Crystal & Space group & Theory & Result & measured \\
\hline
Zn3WO6 & R-3 & HSE06, of the electrons alone, at long wavelengths & Δn 0.022; index of refraction (n) 2.139 & - \\
Li4WO5 & I4, tetragonal & HSE06, of the electrons alone, at long wavelengths & Δn 0.041; index of refraction (n) 1.909 & - \\
Li2PdCl4 & C2/m, monoclinic & r²SCAN, of the electrons alone, at long wavelengths & Δn 0.236 & - \\
ZnIr2Se4 & Fd-3m, cubic & r²SCAN, of the electrons alone, at long wavelengths & Δn 0.000; index of refraction (n) 3.538 & - \\
NaAlSiO4 & P1, triclinic & r²SCAN, of the electrons alone, at long wavelengths & Δn 0.024; index of refraction (n) 1.500 & NaAlSiO4 (carnegieite): size of the birefringence = 0.004 (single crystal, at 589 nm); NaAlSiO4 (nepheline, P63): refractive index = 1.537 (at 589 nm) \\
NaCdP & P63/mmc & r²SCAN, of the electrons alone, at long wavelengths & Δn 0.670; index of refraction (n) 3.138 & - \\
TlBiTe2 & R-3m, rhombohedral & r²SCAN, of the electrons alone, at long wavelengths & Δn 0.276; index of refraction (n) 4.827 & - \\
Li3Ge2Cl7 & P-1, triclinic & r²SCAN, of the electrons alone, at long wavelengths & Δn 0.187; index of refraction (n) 1.915 & - \\
Li2NbOCl4 & C2/m, monoclinic & r²SCAN, of the electrons alone & Δn 0.360; index of refraction (n) 2.003 & - \\
ZrCl3 & C2/m & r²SCAN, of the electrons alone & Δn 0.591; index of refraction (n) 2.067 & - \\
PbSnCl4 & P2/m, monoclinic & r²SCAN, of the electrons alone, at long wavelengths & Δn 0.332; index of refraction (n) 2.014 & - \\
AlGeP & Imm2, orthorhombic & HSE06, of the electrons alone, at long wavelengths & Δn 0.119; index of refraction (n) 3.130 & - \\
cubic double perovskite Rb2KBiF6 & - & HSE06, of the electrons alone, at long wavelengths & Δn 0.000; index of refraction (n) 1.430 & - \\
Hf2O(PO4)2 & Cmce & HSE06, of the electrons alone, at long wavelengths & Δn 0.110; index of refraction (n) 1.737 & - \\
Y2AsO4(N3) & P-1, triclinic & r²SCAN, of the electrons alone, at long wavelengths & Δn 0.225; index of refraction (n) 1.885 & - \\
NaAuTe & P2_1/m, monoclinic & r²SCAN, of the electrons alone, at long wavelengths & Δn 0.728; index of refraction (n) 2.602 & - \\
LiHgB3O6 & P-1, triclinic & HSE06, of the electrons alone, at long wavelengths & Δn 0.254; index of refraction (n) 1.548 & - \\
Cu3TaTe4 & P-43m & r²SCAN, of the electrons alone, at long wavelengths & Δn 0.000; index of refraction (n) 2.977 & - \\
CsSbS2 & C2/c, monoclinic & r²SCAN, of the electrons alone, at long wavelengths & Δn 0.714; index of refraction (n) 2.124 & - \\
Ba2ReO5(CN) & P4mm, tetragonal & r²SCAN, of the electrons alone, at long wavelengths & Δn 0.072; index of refraction (n) 1.867 & - \\
Cd2Os(CN)6 & P-31m & r²SCAN, of the electrons alone, at long wavelengths & Δn 0.139; index of refraction (n) 1.955 & - \\
NaPa2TaO8 & I-42m, tetragonal & r²SCAN, of the electrons alone, at long wavelengths & Δn 0.090; index of refraction (n) 2.260 & - \\
RhReAs2Te2 & Pc, monoclinic & r²SCAN, of the electrons alone, at long wavelengths & Δn 0.466; index of refraction (n) 4.751 & - \\
SnP2S6 & R3 & r²SCAN, of the electrons alone, at long wavelengths & Δn 0.477; index of refraction (n) 2.494 & - \\
Sn2TaF9 & P-3m1, trigonal & HSE06, of the electrons alone, at long wavelengths & Δn 0.004; index of refraction (n) 1.532 & - \\
LiSnN & P6_3mc, hexagonal & r²SCAN, of the electrons alone, at long wavelengths & Δn 0.668; index of refraction (n) 2.920 & - \\
NaNi2S3 & P-3m1, trigonal & r²SCAN, of the electrons alone, at long wavelengths & Δn 1.961 & - \\
CoTeCl & C2/m, monoclinic & r²SCAN, of the electrons alone & Δn 0.882; index of refraction (n) 3.190 & - \\
TlAlTe2 & I4/mcm, tetragonal & r²SCAN, of the electrons alone, at long wavelengths & Δn 0.040; index of refraction (n) 3.130 & - \\
LiSrSb & Pnma & r²SCAN, of the electrons alone & Δn 0.048; index of refraction (n) 2.920 & - \\
Li2Mg(CN2)2 & P-3m1, trigonal & HSE06, of the electrons alone, at long wavelengths & Δn 0.448; index of refraction (n) 1.720 & - \\
KNaTl2Cl6 & R3, rhombohedral & r²SCAN, of the electrons alone, at long wavelengths & Δn 0.016; index of refraction (n) 1.803 & - \\